{"compound": "TiCrIr6", "space_group": "#123", "method": "DFT-HSE06", "average volume per atom [Å3/atom]": 13.9}
{"compound": "La3AuS6", "space_group": "#2", "system": "-3.6% biaxial strain in the (001) plane, other dimensions held", "method": "r²SCAN+SOC", "theoretical energy gap [eV]": 1.06}
{"compound": "Cd3ZnS4", "space_group": "#215", "system": "at 3 GPa", "method": "DFT-HSE06", "theoretical energy gap [eV]": 2.29}
{"compound": "V2Ga", "space_group": "#139", "method": "DFT-r2SCAN", "remark": "doubtful", "unscreened plasma frequency along c [eV]": 2.116, "ρλ along the c-axis [10⁻¹⁶ Ω m²]": 39.90}
{"compound": "2H-ScCuO2", "space_group": "#194", "system": "+1% uniaxial strain along [0001]", "method": "DFT-r2SCAN", "E(ε) − E(0) [meV atom⁻¹]": 1.255, "uniaxial stress (tension positive) [GPa]": 3.180}
{"compound": "CaNb2Ru3", "space_group": "#123", "method": "DFT-r2SCAN", "phonon-limited basal-plane resistivity at room temperature [μΩ-cm]": 35.66, "phonon-limited resistivity along the c axis at room temperature [μΩ-cm]": 23.87, "electron-phonon mass enhancement parameter λ": 0.219, "electronic mean free path ℓ at room temperature [nm]": 18.07}
{"compound": "HgZn3SSe3", "space_group": "#156", "method": "WC", "remark": "doubtful: the gap is so narrow that the bands may be crossed or inverted", "theoretical smallest valence-to-conduction band gap at the same k-point [eV]": 0.120}
{"compound": "Ba2Ca4Se5S", "space_group": "#5", "method": "DFT-r2SCAN", "average volume per atom [Å3/atom]": 29.3}
{"compound": "SrCaAuAs", "space_group": "#216", "method": "PBE0", "theoretical smallest valence-to-conduction band gap at the same k-point [eV]": 1.303}
{"compound": "Sr2CdO3", "space_group": "#71", "system": "on the lattice of Ca2CdO3", "method": "MN12-SX", "theoretical energy gap [eV]": 3.89}
{"compound": "AgCuAl2", "space_group": "#119", "method": "BEEF-vdW", "DOS within ~0.2 eV of EF [states/eV per atom]": 0.355, "average Fermi velocity [10⁵ m/s]": 10.01, "Drude plasma energy ħω_p averaged over directions [eV]": 8.199, "bare in-plane plasma frequency ωp,ab [eV]": 8.473, "unscreened plasma frequency along c [eV]": 7.622, "direction-averaged ρλ [10⁻¹⁶ Ω m²]": 8.032}
{"compound": "Ti3Al", "space_group": "#139", "method": "rSCAN", "DOS within ~0.2 eV of EF [states/eV per atom]": 0.953, "average Fermi velocity [10⁵ m/s]": 2.314}
{"compound": "SeTe2", "space_group": "#1", "system": "-0.5% biaxial strain in the (001) plane", "method": "DFT (LDA)", "average volume per atom [Å3/atom]": 28.6}
{"compound": "Mg2Cd3Se5", "space_group": "#119", "system": "+0.5% biaxial strain in the (001) plane", "method": "DFT-PBEsol", "average volume per atom [Å3/atom]": 27.4}
{"compound": "Cu2ZnSiSe2Te2", "space_group": "#42", "method": "DFT-HSE06", "ρ [g cm⁻³]": 5.443, "average nearest-neighbour interatomic distance [Å]": 2.431, "length of lattice vector a [Å]": 8.101, "unit cell dimension b [Å]": 8.263, "c-axis length [Å]": 11.55, "avg. distance from Se to its 4 NNs [Å]": 2.442}
{"compound": "Ca2ZnGa", "space_group": "Fm-3m", "method": "SCAN", "DOS within ~0.2 eV of EF [states/eV per atom]": 0.526, "average Fermi velocity [10⁵ m/s]": 7.477}